Within r2SCAN50, GaAl7Sb2As6 (Pmm2) (remark: doubtful: it includes the strain energy of another functional's geometry) is found to have an enthalpy of mixing ΔH_mix from the Pmm2 end members GaAl₇As₈ and GaAl₇Sb₈ of 44.07 meV/atom.